| formula | space group | functional | remark | heat of formation [eV/atom] |
|---|---|---|---|---|
| CuIn | I4/m | DFT (PBEsol) | - | 0.09 |
| Cs2InBr5 | P4/mmm | r2SCAN meta-GGA | - | -1.70 |
| Ti8CdCu3 | C2/m | DFT (PBEsol) | - | -0.07 |
| LaNiRhSn2 | P4/nmm | HSE06 hybrid DFT | doubtful: it includes the strain energy of another functional's geometry | -0.81 |